Computed values

Formula; Case; Theory; Remark; Intrinsic-atomic-orbital (IAO) charge of C (ground state) [e]
SiO2 on 4H-SiC(1-100); "C atom (bonded to 4 Si at 1.84 to 1.91 Å; 3.2 Å from the defect's centre; 1.9 Å into the 4H-SiC from the interface) at a C vacancy (charge -2; 3.7 Å into the 4H-SiC from the interface) in a stack"; hybrid DFT (HSE06); one small model of the interface; -1.08